Simulation summary

We ran r²SCAN+rVV10//rev-vdW-DF2 on the bond-breaking step Si2H6* → SiH3SiH2* + H* on chlorine-precovered rhodium (111), 4.0 Cl nm⁻² (lateral cell area: 1.01 nm²) (remark: the same calculation in rev-vdW-DF2 missed its lab check on clean surfaces' barriers; it may split as it lands; the saddle is mainly another motion than the bond's breaking; the slab's lower magnetic state isn't used; the top lies below the separated reactants or products) and found that its energy barrier for the surface reaction from the adsorbed initial state is -0.02 eV.

When the reaction Si(CH3)2(OC(CH3)(CHC(CH3)(O)))* → acac* + Si(CH3)2* on Ir(111) (acac: acetylacetonate) is calculated with rev-vdW-DF2 (remark: this method missed its lab check), the energy barrier for the surface reaction from the adsorbed initial state is 0.69 eV.

When the reaction BH3* → BH2* + H* on Ru(10-15) is calculated with optB88-vdW//rev-vdW-DF2 (remark: the same calculation in rev-vdW-DF2 missed its lab check), the energy barrier for the surface reaction from the adsorbed initial state is 0.06 eV and the transition-state energy relative to the gas-phase reactant is -2.57 eV.

When the surface reaction Mo(PF2)2(PF3)2_ads → Mo(PF2)(PF3)2_ads + PF2_ads over Mo(110) is calculated with rev-vdW-DF2 (remark: this method missed its lab check; an earlier saddle may be higher), the energy barrier for the surface reaction from the adsorbed initial state is 0.60 eV.